First-principles data

Calculations on a Mg–Mg defect pair (Mg_{Zn}–Mg_{Zn}) in wurtzite ZnO (#186) (defect charge of 0) with r2SCAN yield an atoms-in-molecules (AIM) charge of one zinc atom 4.0 Å from the defect's center of 1.27 e and a q_Bader(Zn) averaged over 2 atoms 4.6 Å from the defect center of 1.27 e.

With PBE0-D3(BJ), we obtain for the gas-phase reaction HfCl3(OSiH3) → HfCl3 + OSiH3 (remark: not checked against measurements) a bond dissociation enthalpy, ΔH_298 of 562.8 kJ/mol and an entropy of reaction, ΔS_rxn (T = 298 K, P = 1 bar) of 165 J/(mol K).

With harmonic transition-state theory on optB88-vdW//rev-vdW-DF2, we obtain for the reaction of surface-bound MoO2(NH)Cl2 with one hydrogen adatom that leaves MoO2(NH)Cl and HCl adsorbed on the Mo/N-terminated (001) face of beta-phase Mo2N (remark: the same calculation in rev-vdW-DF2 missed its lab check on barriers; the program warned about an electronic state; only an estimate, as no saddle converged) a log10 of the backward rate constant in site⁻¹ s⁻¹ at 300 °C and unit coverages of 2.5.

With harmonic transition-state theory on r²SCAN+rVV10//rev-vdW-DF2, we obtain for the dissociation of adsorbed CH2C into adsorbed CHC and H on Rh(111) (remark: the same calculation in rev-vdW-DF2 missed its lab check on barriers; the slab's lower magnetic state isn't used) a lg(k_fwd/s⁻¹) at 200 °C of 2.6, a lg(k_fwd/s⁻¹) at 300 °C of 4.5, a lg(k_fwd/s⁻¹) at 400 °C of 5.8 and a log10 of the backward rate constant in site⁻¹ s⁻¹ at 300 °C and unit coverages of 5.2.

With B3LYP-D4/C-PCM, we obtain for the third transition state in the aqueous cleavage of the Ge-O bond of Ge(OH)F2-OGe(OH)3 (a cluster model of GeO2) by HCl (3 further explicit waters, etchant at 1 mol/L, its parts already together, associative path; at this point: 2 H transfers) a germanium–oxygen separation along the bond to the leaving group of 1.946 Å and a magnitude of the imaginary vibrational frequency of 482 cm⁻¹.

Calculations on the gas-phase reaction CuCp(OH2) → CuCp + H2O with PBE0-D3(BJ) (remark: this method missed its lab check) yield a bond dissociation enthalpy, ΔH_298 of 84.7 kJ/mol and an entropy of reaction, ΔS_rxn (T = 298 K, P = 1 bar) of 111 J/(mol K).

Calculations on the gas-phase reaction IrCl(cod) → Ir(cod) + Cl (cod: 1,5-cyclooctadiene) with CCSD(T)//PBE0-D3(BJ) (remark: not checked against measurements) yield a bond dissociation enthalpy, ΔH_298 of 448.9 kJ/mol.

With HSE06 on r²SCAN geometries, we obtain for a Zn atom (neighbours O at 1.97, 1.98, 1.99 and 2.09 Å; nearest metal Zn at 2.89 Å; 4.09 Å from the defect) at interstitial H (charge 0; as H on metal; nearest metals Zn at 1.7 Å, Ga at 3.0 Å, Zn at 3.4 Å, In at 3.4 Å and In at 3.5 Å) in a-InGaZnO (In:Ga:Zn = 2:1:2) (remark: a learned potential made the glass; the structure isn't a minimum in HSE06; this form is never the stable one in HSE06) a s contribution to the local spin moment in the PAW sphere of 0.000 electrons, a p-electron spin moment of the atom within its PAW sphere of 0.000 electrons and a d contribution to the atomic spin moment inside the PAW sphere of 0.002 electrons.

Calculations on an O atom (bonded to 1 In and 3 Zn; 3.05 Å from the defect) at an O vacancy holding two H (charge +2; as one H on metal and a hydroxyl; the missing O was bonded to 1 In and 3 Zn; nearest metals Zn at 2.0 Å, Zn at 2.3 Å, Zn at 2.4 Å, In at 2.4 Å and Zn at 3.2 Å) in amorphous indium-zinc oxide (1:3 In:Zn) with r2SCAN (remark: such values missed their lab check; a learned potential made the glass) yield a ¹⁷O quadrupolar coupling constant C_Q of -1.06 MHz and a quadrupolar asymmetry of 0.73.

With LDA on r²SCAN+rVV10 geometries, we obtain for a free-standing (001) film of 6 cation layers cut from polar orthorhombic (Pca21) Hf0.5Zr0.5O2 (polar axis c, Hf and Zr in alternate planes, 1×2 cell, with 1 × (O²⁻ added on the positive face and O²⁻ taken off on the negative face) per 53 Å² cell) (remark: not checked against measurements) a parent bulk phase energy with the monoclinic (P21/c) bulk set to zero of 43.9 meV per cation.

With ωB97X-D3(BJ), we obtain for gaseous AlH(OEt)⁻ (singlet, anion of: ethoxohydridoaluminium) a center–ligand internuclear distance R(Al–H) of 1.731 Å, an interatomic distance d(Al-O) of 1.788 Å and a ∠H–Al–O of 96 °.

With dielectric-dependent range-separated hybrid r²SCAN, we obtain for N2 at an tellurium site in freestanding monolayer 2H-MoTe2 (remark: such values missed their lab check) a charge-state transition level (+1/0) referenced to the VBM of 0.65 eV, a charge-state transition level (+1/0) under the CBM of 1.25 eV, a CTL (+1/0) w.r.t. vacuum of -4.75 eV, a charge-state transition level (0/-1) referenced to the VBM of 1.32 eV, a charge-state transition level (0/-1) under the CBM of 0.59 eV and a CTL (0/-1) w.r.t. vacuum of -4.08 eV.

With RPBE//rev-vdW-DF2, we obtain for the reaction Hf(N(CH3)2)(Cp)* → Hf(Cp)* + N(CH3)2* on Si-terminated HfSi(210) (axes b < c < a) a reaction barrier measured from the adsorbed reactant of 1.42 eV.

With LC-ωPBE-D3(BJ)/SMD//B3LYP-D4 with no outer waters and a literature proton hydration energy, we obtain for the aqueous half-reaction [MoO(OH)(H2O)4]²⁺ + e⁻ ⇌ [Mo(OH)3(H2O)3]⁺ (remark: the same calculation in ωB97M-V/SMD missed its lab check; the method's mean absolute error on like measurements is 0.44 V) an E° vs SHE of 0.31 V.

Calculations on H_O (one H on an O site) in amorphous In-Ga-Zn oxide with In:Ga:Zn = 5:1:6 (q = 0, d(H–Zn) = 1.65 Å, d(H–In) = 1.88 Å, d_min(H···O) = 2.44 Å) with r2SCAN (remark: a learned potential made the glass) yield a H Bader charge of -0.45 e.

With r²SCAN+rVV10, we obtain for fluorinated m-HfO2 (001) surface, bridging F density 7.6 nm⁻², following replacement of 3.8 O nm⁻² at 2 F per O (surface unit cell of 1.05 nm²) (remark: the starting surface has a lower form) an E_v of the slab relative to E_vac of -9.38 eV and a vacuum-aligned CBM energy of the slab of -4.66 eV.

Calculations on the gas-phase reaction Te(iPr)Cl → TeCl + iPr with ωB97M-V//PBE0-D3(BJ) (remark: spin-orbit coupling is treated only roughly) yield a bond dissociation enthalpy, ΔH_298 of 202.5 kJ/mol, a ΔG_rxn at 298 K and 1 bar of 153 kJ/mol, a ΔG_rxn at 500 K and 1 bar of 118 kJ/mol and a ΔG_rxn at 700 K and 1 bar of 84 kJ/mol.

Calculations on the gas-phase reaction Sn(tBu)(NMe2)3 + H2O → Sn(tBu)(NMe2)2(OH) + HNMe2 with PBE0-D3(BJ) (remark: not checked against measurements) yield a heat of reaction at 298 K (ΔH, negative if exothermic) of -29.4 kJ/mol and an entropy of reaction, ΔS_rxn (T = 298 K, P = 1 bar) of 35 J/(mol K).

Calculations on interstitial He at the quadruple Shockley stacking fault (4,4) on (0001) in SiC (#186) (4H polytype, Zhdanov symbol read towards the Si-terminated face, charge state q = 0) with r²SCAN (VASP) (remark: not checked against measurements) yield a segregation energy at the most favorable site in or next to the fault (negative if bound) of -0.004 eV.

Calculations on gaseous [AlF3]2 (name: aluminium trifluoride dimer) with B2GP-PLYP-D3(BJ)//ωB97X-D3(BJ) (remark: not checked against measurements) yield an electron affinity at the fixed neutral geometry of 0.05 eV, an adiabatic electron affinity EA_ad (anion undergoes rearrangement) of 1.19 eV and a vertical detachment energy of the rearranged negative ion of 4.06 eV.

Calculations on an isolated neutral Sr–Xe atom pair (for the lowest state found, signed by the polarity of the xenon end) with scalar-relativistic r²SCAN yield a dipole moment μ at an interatomic distance of 3.75 Å of 2.22 D, a dipole moment μ at an interatomic distance of 4 Å of 1.65 D and a dipole moment μ at an interatomic distance of 4.4 Å of 0.92 D.

With rev-vdW-DF2, we obtain for CH3CH(C)OH* → CH3CHC* + OH* on Co(0001) (remark: not checked against measurements) a reaction energy at infinite separation of the adsorbed species of -0.74 eV.

Calculations on the dissociation of adsorbed CHC(O)O into adsorbed CC(O)O and H on Ru(10-15) with optB88-vdW//rev-vdW-DF2 (remark: not checked against measurements) yield a reaction energy at infinite separation of the adsorbed species of -0.59 eV.

With r²SCAN+rVV10, we obtain for single-layer GeS with the SnS-type structure (at -2% strain along the armchair axis with the other axis held, in a form with no polar shift, on the polar form's lattice) (remark: not checked against measurements) a total energy with respect to the polar structure of 754.32 meV per 4-atom cell.

With HISS, we obtain for an interstitial O2 molecule in amorphous In-Ga-Zn oxide (In:Ga:Zn = 10:1:1) (at a site beside a void where it rests at charge 0 as a triplet O2 molecule, with O bonded to In at 2.54 Å, and O bonded to Zn at 2.39 Å) (remark: a learned potential made the glass; not checked against measurements, and a related check on crystals missed; one site in one model) an effective correlation energy U_eff of 0.62 eV.

With LAK ΔSCF on r²SCAN geometries, we obtain for a Ti atom (bonded to 5 O at 1.77 to 2.49 Å and 1 N at 2.23 Å; bonded to the added O; 2.0 Å into the amorphous HfO2 from the electrode's outer plane) at interstitial O (1.5 Å into the amorphous HfO2 from the electrode's outer plane) in a stack of amorphous HfO2 between TiN(001) electrodes with 5.2 more O per nm² (remark: atoms' shifts narrowly missed their lab check; one small model of the interface; the stack has a lower, rebuilt form; includes a wider rearrangement of the stack; atoms move off their sites; a final state screened by an electron from the metal, up to 1 eV under the poorly screened one) a Ti 2p chemical shift relative to the same atom in the absence of the defect of 0.78 eV.

Calculations on O elimination from cyclo[CH(O)CHCHCHCHCH]* to give C6H6* and O* on the (211) facet of Ir with optB88-vdW//rev-vdW-DF2 (remark: not checked against measurements) yield a reaction energy at infinite separation of the adsorbed species of -1.11 eV.

Calculations on a Ge dangling bond (backed by three O) with added F near the interface of nitrided GeO2 on Ge(001) (distance from interface 1 into the amorphous GeO2: 5.1 Å) with HISS (remark: one site in one model; shallow levels aren't counted; a lower structure may be missing) yield a single stable charge state over the full range of E_F in the Ge gap of 0.00 e.

With LAK on r²SCAN geometries, we obtain for an O atom (bonded to 3 In and 1 Ga at 1.85 to 2.24 Å) in amorphous form of InGaZnO4 (undefected host, quenched structure no. 6) (remark: such values missed their lab check; a learned potential made the glass) a ¹⁷O quadrupolar coupling constant C_Q of -1.87 MHz.

With optB88-vdW//rev-vdW-DF2, we obtain for HMe-amd adsorbed on Al/Co-terminated CoAl(110) (HMe-amd: N,N'-dimethylacetamidine) (remark: the same calculation in rev-vdW-DF2 missed its lab check) a surface binding energy of the adsorbate, E_b (negative if bound) of -1.80 eV and a reaction energy to form it from the gases CH4, NH3 and H2 of 2.69 eV.

Calculations on P at the Cu(111)/Ta2N(0001) coincidence interface (trigonal Ta2N, Ta-terminated) (most compressed Cu site substituted (one solute per 0.72 nm²), 13:9 commensurate cells, misorientation 13.9°, Ta2N strains -1.2% and -1.2%) with r2SCAN (remark: not checked against measurements; an idealized interface, with no sites tried inside the Ta2N) yield a segregation energy ΔE_seg from a bulk Cu substitutional site (negative if bound) of -0.91 eV.

With PBEsol, we obtain for the Au vacancy on Au-terminated fluorite AuAl2(100) (unreconstructed, termination with the lowest surface energy) (remark: the same calculation in r2SCAN missed its lab check on pure metals' adatoms; its lowest form is 2 × Au vacancy plus Au on Al's site plus Al adatom; a lower path may exist; this ideal face wouldn't be stable in equilibrium) a migration barrier of 1.02 eV and a saddle-point energy relative to the unreconstructed defect of 0.68 eV.